{"formula": "perovskite SrTiO3 with 4 Ca for Sr in 8 formula units", "case": "one quasi-random cell, (001) film at 0% biaxial strain, space group Pm, pseudocubic axes a ≤ b, single domain at 0 K and fixed strain", "xc": "LDA", "remark": "the same calculation in r2SCAN+rVV10 missed its lab check; the perovskite cell's tilts and polarity may come from its cation order; for one orientation of the dopants; the cell is polar, so this may be a frozen ferroelectric's response; omits the quantum motion that keeps real SrTiO3 non-polar", "lowest principal static permittivity": 50.9, "middle principal static permittivity": 129, "highest principal static permittivity": 388}
{"formula": "Ba-substituted perovskite SrTiO3 (1 Ba on Sr sites per 4 formula units)", "case": "(001) film at +1% biaxial strain, space group Pmm2, pseudocubic axes a ≤ b, single domain at 0 K and fixed strain", "xc": "PBEsol", "remark": "the same calculation in r2SCAN+rVV10 missed its lab check; for one orientation of the dopants; the cell is polar, so this may be a frozen ferroelectric's response; its symmetry isn't settled; omits the quantum motion that keeps real SrTiO3 non-polar", "lowest principal static permittivity": 51.7, "middle principal static permittivity": 104, "highest principal static permittivity": 235}